{"formula": "monoclinic zirconium molybdate", "sg": "No. 15", "case": "absolute temperature 600 K", "xc": "r2SCAN", "lattice thermal conductivity [W/mK]": 1.5, "κ_lat without phonon-isotope scattering [W/mK]": 1.5, "polycrystalline lattice thermal conductivity (100 nm grain size) [W/mK]": 1.5, "lattice thermal diffusivity [mm²/s]": 0.53, "heat capacity at constant volume (C_v) [MJ/(m³ K)]": 2.86, "mode-heat-capacity-weighted average anharmonic linewidth as a percentage of frequency": 6.8}
{"formula": "sodium magnesium fluoride (NaMgF3)", "sg": "No. 62", "xc": "r2SCAN", "root-mean-square displacement of sodium atoms along a at 298 K [Å]": 0.113, "square root of the b-axis mean-square displacement of Na at 298 K [Å]": 0.129, "root-mean-square displacement of sodium along the c axis at 298 K [Å]": 0.115, "root-mean-square displacement of magnesium atoms along a at 298 K [Å]": 0.076, "square root of the b-axis mean-square displacement of Mg at 298 K [Å]": 0.076, "root-mean-square displacement of magnesium along the c axis at 298 K [Å]": 0.078}